| formula | space group | functional | result |
|---|---|---|---|
| Co2 Nb4 Pd1 Se12 | C2/m | r2SCAN+rVV10 | DOS at the Fermi level 0.10 per eV per atom |
| Cr5 Fe1 V6 | Immm | r2SCAN | shear modulus 62.4 GPa; elastic modulus (E) 161 GPa; Poisson's coefficient ν 0.29; density ρ 6.80 g/cm³; hydrostatic bulk modulus 130 GPa; A^U 1.1 |
| As1 Sb4 Se3 Y8 | R3̄m | r2SCAN+rVV10 | N_4d(E_F) of Y in states/(eV·Y atom) 0.53; N_5s(E_F) of Sb in states/(eV·Sb atom) 0.004; N_5p(E_F) of Sb in states/(eV·Sb atom) 0.11; N_4s(E_F) of As in states/(eV·As atom) 0.004; N_4p(E_F) of As in states/(eV·As atom) 0.073; N_4p(E_F) of Se in states/(eV·Se atom) 0.063 |
| As2 La6 P3 Sb1 | C2/m | r2SCAN+rVV10 | L* 63; a* value 4; CIE b* -3; chroma C* 6 |
| CuInSeS | Cc | r2SCAN | K/μ 2.64; longitudinal wave velocity 4.38 km s⁻¹; transverse elastic wave velocity v_t 2.19 km s⁻¹; mean sound velocity v_m 2.46 km s⁻¹; Debye characteristic temperature 258 K; minimum lattice thermal conductivity 0.61 W/(m·K) |
| MgZnMnF6 | P-31c | HSE06 | maximum absolute local magnetic moment on Mn (atomic-sphere integration) 4.33 μ_B |
| V2NiSi | P4/mmm | r2SCAN | logarithmic volume derivative of the magnetic moment 3.98; hydrostatic bulk modulus 182 GPa |
| Zr2FeSi2 | Immm | r2SCAN | DOS at the Fermi level 0.52 per eV per atom |
| Au1 Ca1 Ni1 Si2 | I4̄m2 | r2SCAN | DOS at E_F with SOC 0.50 per eV per atom |
| Er1 Nd2 Se6 Tl3 | C2/m | r2SCAN+rVV10 | density of states effective mass for electrons 3.2 mₑ; 300 K effective density of conduction-band states N_C 1.5e+20 cm^-3; energy separation to the next conduction band 0.18 eV; m_h* 0.28 mₑ; hole DOS mass m_dh 0.30 mₑ; 300 K effective density of valence-band states N_V 4.1e+18 cm^-3 |
| LaZn2Al2 | I4/mmm | r2SCAN | DOS at the Fermi level 0.29 per eV per atom |
| C₅H₁₆CrN₂O₄ | P1̄ | r2SCAN+rVV10 | theoretical E_gap 3.49 eV |